Computed values

PBEsol predicts that tetragonal Ag2Y3Sc (No. 123) has an elastic modulus C33 of 79.62 GPa, an elastic modulus C44 of 39.24 GPa, an orientationally averaged unscreened plasma frequency of 3.156 eV, an in-plane Drude plasma frequency of 3.669 eV, an orientationally averaged ρλ figure of merit of 16.60 10⁻¹⁶ Ω m² and a ρ0λ within the basal plane of 12.47 10⁻¹⁶ Ω m².
SevenNet-0 (machine-learned potential) predicts that monoclinic AlGaSe3 (No. 9) has a formation energy of -0.72 eV per atom.
DD-PBE0 predicts that orthorhombic Ga2InN3 (No. 44) (+1% biaxial strain in the (100) plane) has a calculated electronic band gap of 1.44 eV.
GW (G0W0 from HSE06) predicts that rhombohedral SnGeSTe (No. 160) (+1.6% biaxial strain in the (0001) plane) (remark: doubtful: the gap is so narrow that the bands may be crossed or inverted) has a calculated direct gap Eg,dir of 0.110 eV.
mBEEF gives trigonal Zn2Mg2S3Te (No. 156) an atomic volume of 23.8 Å³ per atom.
PBEsol predicts that tetragonal NiCrBaAs2 (No. 119) (at 8 GPa) has a density of states within about 0.2 eV of the Fermi energy of 0.528 states/eV per atom, a spin polarization near EF of 25.52 % and a maximum spin magnetic moment on a single atom of 1.828 μB.
PBEsol gives trigonal PtNaRbC2 (No. 156) a compression modulus of 45 GPa.
PBEsol gives monoclinic In5PAs2Sb2 (No. 12) a formation energy of -0.02 eV per atom.